Simulation summary

formula; space group; case; functional; remark; result
monoclinic HfO2; P21/c; Ba on Hf's site next to Ti on Hf's site, charge -3, spin 1/2, about C1 symmetry; PBEsol on HSE06 geometries; -; "total spin population on the Ba atoms 0.00 electrons; total spin population on the Hf atoms 0.06 electrons; total spin population on the O atoms 0.12 electrons; total spin population on the Ti atoms 0.82 electrons"
F-43m GaP containing 7.7×10²⁰ cm⁻³ of Sn_Ga defects (3.12% of Ga sites); -; neutral dopants in a periodic supercell, undoped r2SCAN lattice parameters, without SOC; LAK on r2SCAN geometries; "the same calculation in HSE06 missed its lab check; the sampled k-points may miss some valleys"; "ε_F − ε_v 2.410 eV; m*_opt (electrons) 0.467 m₀; bare plasma frequency ω_p 1.51 eV"